Calculated properties

## interstitial O in amorphous InGaZnO4 of low density (4.75 g/cm³), mean over sites
DD-PBE0 + transition-state theory with r2SCAN prefactors results
remark: a learned potential made the glass; not checked against measurements; it may sooner change its charge at most sites; a lower hop is often missed
log10(rate/s⁻¹) of O-O bond migration to a new O pair, lowest barrier, q = 0, T = 100 °C: -10.3
log10(rate/s⁻¹) of O-O bond migration to a new O pair, lowest barrier, q = 0, T = 250 °C: -3.6
log10(rate/s⁻¹) of O-O bond migration to a new O pair, lowest barrier, q = 0, T = 400 °C: 0.1